SrPd (space group P2₁/m, #11) by MS0 → N(E) within ~0.4 eV of E_F 0.343 states/eV per atom